Calculated properties

With transition-state theory on HSE06-D3(BJ)//r2SCAN+rVV10, we obtain for the reaction O-H* + WCl5 → O-WCl4* + HCl at a full inhibitor layer of (dimethylamino)trimethylsilane (bound by SiMe3(NMe2) + H* → SiC3H9* + C2H7N; 2.8 per nm²), less one molecule per cell, on amorphous SiO2 surface with an OH density of 4.1 nm⁻² (10 Pa gas pressure, 1.45 nm² cell) (remark: not checked against measurements; from a constrained structure, not a true saddle; one patch of a glass that a learned potential made; the slab has a lower form; with estimated vibrations) a log10 of the site-normalised net rate (s⁻¹) at 250 °C, parallel reactions not considered of 1.4, a log10 of the site-normalised net rate (s⁻¹) at 400 °C, parallel reactions not considered of 1.0 and a log10 of the site-normalised net rate (s⁻¹) at 550 °C, parallel reactions not considered of 0.8.